a-SiC:H with 42 at.% H (modeled as Si40C44H60), one Xe atom by transition-state theory on rev-vdW-DF2 on r2SCAN+rVV10 geometries (remark: not checked against measurements; the glass is a bond-switching model; uncertain by an order of magnitude or more; a real film may be far more permeable; in some cells the top is approximate, as no saddle converged) -> dilute-gas permeability at 25 °C (log10 of the value in mol/(m s Pa), median of 5 cells) -75.4, dilute-gas permeability at 200 °C (log10 of the value in mol/(m s Pa), median of 5 cells) -52.9, dilute-gas permeability at 400 °C (log10 of the value in mol/(m s Pa), median of 5 cells) -41.5
surface reaction Mo(NH2)Br(ads) + H(ads) → Mo(NH2)(ads) + HBr(ads) on Mo/N-terminated β-Mo2N(001) by harmonic transition-state theory on RPBE//rev-vdW-DF2 (remark: the saddle is only one stage's, and another may be higher; DFT didn't follow the whole path) -> log10 of the reverse rate constant in s⁻¹ at 300 °C, per site at unit coverages 13.1
Si (Fd-3m), ordered alloy with Be substituting for 1 of 16 Si atoms, charge-neutral Si15Be cell with F-43m symmetry, under [111] uniaxial tensile stress, remaining stresses zero by r²SCAN -> bond length d of the most stretched Si–Si pair at a tensile strain of 12.5% 2.556 Å, bond length d of the most stretched Si–Si pair at a tensile strain of 15% 2.620 Å, bond length d of the most stretched Si–Si pair at a tensile strain of 17.5% 2.693 Å, bond length d of the most stretched Si–Si pair at a tensile strain of 20% 2.781 Å, bond length d of the most stretched Si–Si pair at a tensile strain of 22.5% 2.870 Å, bond length d of the most stretched Si–Si pair at a tensile strain of 25% 2.989 Å
gaseous AsHF⁻, singlet, anion of: fluorohydridoarsenic by ωB97X-D3(BJ) -> zero-point energy 0.212 eV
non-crystalline In2O3, O atom (neighbours In at 2.20 Å (which has 5 O), In at 2.21 Å (4 O), In at 2.24 Å (5 O), In at 2.27 Å (5 O); 2.66 Å from the defect) at an O vacancy (charge +1; the missing O was bonded to 4 In; nearest metals In at 2.0 Å, In at 2.3 Å, In at 2.4 Å, In at 2.8 Å and In at 4.0 Å) by r²SCAN (remark: a learned potential made the glass; it may ionize in a larger cell; this form is never the stable one in HSE06) -> s contribution to the local spin moment in the PAW sphere 0.008 electrons, atomic p spin population (PAW sphere) 0.048 electrons
step c-[CH(SiI3)CHCHCHCH](ad) → c-[CH(SiI2)CHCHCHCH](ad) + I(ad) on the Si-terminated (112) facet of tetragonal-phase MoSi2 by harmonic transition-state theory on optB88-vdW//rev-vdW-DF2 (remark: the same calculation in rev-vdW-DF2 missed its lab check on barriers; the barrier may be too low, as DFT didn't follow the whole path) -> lg(k_fwd/s⁻¹) at 200 °C 8.8, lg(k_fwd/s⁻¹) at 300 °C 9.5, lg(k_fwd/s⁻¹) at 400 °C 10.1, log10 of the reaction probability per incident gas molecule at 300 °C 0.0
amorphous InGaO_x (In/Ga = 1/1), Ga atom (bonded to 4 O; 3.79 Å from the defect) at an O vacancy holding two H (charge +2; as one H on metal and a hydroxyl; the missing O was bonded to 1 In and 2 Ga; nearest metals Ga at 1.8 Å, Ga at 1.9 Å, In at 2.4 Å, Ga at 3.4 Å and In at 3.8 Å) by LAK on r2SCAN geometries (remark: such values missed their lab check; a learned potential made the glass) -> ⁷¹Ga QCC (C_Q) 7.7 MHz
freestanding (101)-oriented monoclinic Hf0.5Zr0.5O2 (P21/c) thin film with a thickness of 8 cation layers, Hf planes alternating with Zr planes, no capping or adsorbates by r2SCAN+rVV10 (remark: the same calculation in HSE06 missed its lab check; the k-mesh can miss a band edge) -> ionisation energy from the bulk band edge (mean of both faces) 6.24 eV
Ni(CO)4 adsorbed on the Al/Ni-terminated NiAl(110) surface by rev-vdW-DF2 -> ΔZPVE on adsorption -0.01 eV, total net Bader charge summed over the adsorbate atoms -0.71 e, Δφ on adsorption at 0.94 nm² per adsorbate -0.25 eV, highest harmonic wavenumber of the adsorbate 2067 cm⁻¹
amorphous multicomponent oxide with In, Ga and Zn cations in a mole ratio of 4:1:1, O atom (bonded to 3 In and 1 Ga at 1.96 to 2.28 Å), sample 3, generated by quenching, no defect introduced by HSE06 on r2SCAN geometries (remark: such values missed their lab check; a learned potential made the glass) -> C_Q(¹⁷O) -1.64 MHz
OH-terminated amorphous SiO2 (4.1 OH nm⁻²), reaction [C2H3O2]* + Mo(C6H6)2 → [C2H3O2]Mo(C6H6)* + C6H6 at a full inhibitor layer of acetic acid (bound by AcOH + OH* → C2H3O2* + H2O; 3.4 per nm²), less one molecule per cell,, A = 1.45 nm², P = 10 Pa by transition-state theory on rev-vdW-DF2//r2SCAN+rVV10 (remark: not checked against measurements; a structure isn't fully relaxed; from a constrained structure, not a true saddle; one patch of a glass that a learned potential made; the slab has a lower form; with estimated vibrations) -> log10(net TOF / s⁻¹) at 150 °C, without competing reactions -15.1, log10(net TOF / s⁻¹) at 250 °C, without competing reactions -12.3, log10(net TOF / s⁻¹) at 350 °C, without competing reactions -10.4
reaction NH* + O* → OH* + N* on Ni/Si-terminated NiSi(010) (axes b < a < c) by optB88-vdW//rev-vdW-DF2 (remark: the same calculation in rev-vdW-DF2 missed its lab check) -> activation barrier with respect to the separately adsorbed reactants 1.63 eV
Ru(tmm)(CO)3 adsorbed on Ru(0001) precovered with 3.1 tmm per nm², 1.59 nm² cell, tmm: trimethylenemethane by rev-vdW-DF2 -> total net Bader charge summed over the adsorbate atoms -0.02 e, ΔΦ_ads 0.11 eV, highest harmonic wavenumber of the adsorbate 3134 cm⁻¹
Ge, B_Ge–v_Ge, at the measured lattice, charge 0, spin 1/2, about Cs symmetry, nucleus: Ge with 4 Ge at 2.45 to 2.48 Å, 5.95 Å from the atom with the most spin, mean of 2 alike by DD-PBE0 on HSE06 geometries (remark: sensitive to the k-mesh) -> Voronoi atomic spin population ρ 0.026 electrons
hydroxylated α-Al2O3(0001), with 15.3 bridging OH per nm², reaction O-H* + SiH3(NSi2H6) → O-SiH3* + disilazane (first ligand exchange), 1.37 nm² cell by r2SCAN+rVV10 -> length of the newly formed Si-O bond in the product 1.62 Å
bilayer-stepped 4H-SiC(0001):H surface, reaction Al(CH3)3(g) + H* → Al(CH3)2* + CH4(g) (exchange with a surface group; the two bonds swap partners) at a surface C atom at a step's edge, in-plane supercell area 2.62 nm² by transition-state theory on ωB97M-V//r2SCAN+rVV10 (remark: not checked against measurements) -> log rate (base 10, s⁻¹ per free site) with the gas at 1 Torr as the initial state, at 1100 °C -4.9, log rate (base 10, s⁻¹ per free site) with the gas at 1 Torr as the initial state, at 1350 °C -3.9, log rate (base 10, s⁻¹ per free site) with the gas at 1 Torr as the initial state, at 1600 °C -3.2, log10 of the rate constant in s⁻¹ from the adsorbed state at 1100 °C 5.1, log10 of the rate constant in s⁻¹ from the adsorbed state at 1350 °C 6.3, log10 of the rate constant in s⁻¹ from the adsorbed state at 1600 °C 7.1
amorphous Si3N4 with 4.3 NH2 and 4.3 NH per nm², reaction Mo(CO)6 → MoC6O6(NH2)* (in which the surface's Si-N bond parts, with what it took from the surface in brackets) at a full inhibitor layer of butyltrihydroxysilane (bound by Si(nBu)(OH)3 + NH2* → SiC4H11O3* + NH3; 3.4 per nm²), 1.16 nm² cell, gas at 10 Pa by transition-state theory on optB88-vdW//r2SCAN+rVV10 (remark: not checked against measurements; from a constrained structure, not a true saddle; its edge-sharing tetrahedra may be unusually reactive; one patch of a glass that a learned potential made; the final products' energy is unknown; the slab has a lower form; with estimated vibrations) -> log10(net TOF / s⁻¹) at 150 °C, without competing reactions -45.7, log10(net TOF / s⁻¹) at 250 °C, without competing reactions -37.1, log10(net TOF / s⁻¹) at 350 °C, without competing reactions -31.1
gaseous Sn(SH)4, name: tetrakis(sulfanyl)tin by binary-encounter-Bethe (BEB) theory on Hartree-Fock orbitals with an ωB97M-V threshold (remark: not checked against measurements) -> total electron-impact ionization cross section at 70 eV 18.7 Å², total electron-impact ionization cross section at 100 eV 17.5 Å², total electron-impact ionization cross section at 200 eV 13.0 Å², total electron-impact ionization cross section at 500 eV 7.21 Å², total electron-impact ionization cross section at 1000 eV 4.27 Å²
freestanding (111)-oriented monoclinic HfO2 (P21/c) thin film with a thickness of 5 cation layers, with 1 adsorbed NH3 per face in a 49 Å² surface unit cell by one-shot HSE06 on r2SCAN+rVV10 orbitals and geometries (remark: not checked against measurements; sensitive to the arrangement of H) -> ionization potential change ΔI compared with the bare slab (bulk valence band top to vacuum level, both faces averaged) -1.23 eV
Lu1 Ni4 Sn1 (F-43m), crystal structure from r2SCAN by LAK + Boltzmann transport with a constant mean free path (remark: not checked against measurements) -> transverse Lorentz-force magnetoresistance Δρ/ρ (mean over three axes, B × MFP = 100 T nm) 2.2 %, transverse Lorentz-force magnetoresistance Δρ/ρ (mean over three axes, B × MFP = 1000 T nm) 43 %, orbital contribution to the longitudinal magnetoresistance at Bλ = 100 T nm, averaged over x, y and z 1.0 %, orbital contribution to the longitudinal magnetoresistance at Bλ = 1000 T nm, averaged over x, y and z 17 %
a vacancy of S in free-standing monolayer WS2 (2H) under 2% biaxial tension by HSE (remark: such sites, shapes and spins missed their lab check) -> net spin magnetic moment (q = 0) 0.0 Bohr magnetons, net spin magnetic moment (q = -1) 1 Bohr magnetons
gas-phase reaction Ga(NMe2)2(OiPr) → Ga(NMe2)2 + OiPr by PBE0-D3(BJ) -> length of the Ga-O bond to the dissociating ligand before dissociation 1.783 Å, total Wiberg-Mayer bond order to the leaving ligand 0.82, relaxed force constant of the breaking bond 348 N/m, QTAIM charge of the leaving ligand in the reactant -0.66 e, vertical bond dissociation energy, electronic energy only 385 kJ/mol
wurtzite polymorph of AlN, (0001) film, biaxial in-plane strain of -3% by r2SCAN+rVV10 -> Al effective coordination number 4.0, average bond distance of Al to its bonded neighbors 1.860 Å, N effective coordination number 4.0, average bond distance of N to its bonded neighbors 1.860 Å
Co_4/1T-PtSe2 (monolayer), lowest-energy structure lying parallel to the surface by r2SCAN+rVV10 (remark: the flat form isn't level) -> smallest Co-Co separation within the cluster 2.27 Å, shortest distance to a surface Se atom 2.26 Å, sum of the Bader charges of the cluster atoms 1.22 e, total Hirshfeld spin moment of the cluster 8.2 Bohr magnetons, cluster–support adhesion energy, E_adh (gas-phase cluster fixed in the adsorbed geometry as reference, positive for binding) 4.22 eV